Formula & System & Theory & Remark & Common logarithm of the reaction probability per surface collision from the gas phase at 300 °C, layer blocking not included \\
\hline
loss of one H atom from adsorbed HCOOH to the Ru(10$\bar{1}$5) surface, leaving COOH* and H*, at a CO precoverage of 8.9 per nm² & 1.35 nm² cell & harmonic transition-state theory on RPBE//rev-vdW-DF2 & the barrier may be too high, as the path starts above the reactants' lowest state; the layer rearranges into a higher form than its reference, and a lower one may exist; the search may have missed a lower arrangement of the layer; any barrier to entering the layer is left out & -12.6 \\